Calculated properties

AM05 gives a neutral vacancy on the As sublattice (site 3 of 3) in Ga<sub>3</sub>Al<sub>4</sub>As<sub>7</sub> in R3 (28-site supercell, all Δμ = 0 relative to the elemental phases) (remark: doubtful: it includes the strain energy of another functional's geometry) a formation energy of 3.97 eV.
r2SCAN predicts that the (010) surface of Tl5F3Br2 in C2/m (4.3 Å film) has a surface energy of 0.11 J/m2.
SCAN+rVV10 gives ordered Mg<sub>0.5</sub>Cd<sub>0.5</sub>S in Pmmn a theoretical band gap of 1.66 eV.
optPBE-vdW gives Ca<sub>3</sub>CoRhO<sub>6</sub> in R-3c (remark: doubtful: the run may have ended in a false, metastable or unconverged electronic or spin state) a density of states within about 0.4 eV of the Fermi level of 0.481 states/eV per atom and a spin polarisation near the Fermi level of -53.16 %.
r2SCAN+D3(BJ) predicts that Al incorporated on the Ge sublattice in Sc<sub>5</sub>Ge<sub>3</sub> in P6<sub>3</sub>/mcm (1/12 substitution) has a density of states within about 0.4 eV of the Fermi level of 0.580 states/eV per atom.
PBEsol gives LiNd<sub>2</sub>O<sub>3</sub>H(010) surface in Immm (7.3-Å-thick slab) a surface energy of 0.99 J/m2.
r2SCAN gives Ga incorporated on the W sublattice in a sheet of WSeTe (doped with 12.5% gallium) a height between the outermost atoms of 3.736 Å, a mean distance from the doped site to its 8 nearest neighbours of 2.888 Å and a change in area per atom of 3.333 %.
HSE06 predicts that ZrMo<sub>2</sub>B<sub>4</sub>(100) surface in Immm (7.8-Å-thick slab) has a theoretical band gap of 0.00 eV.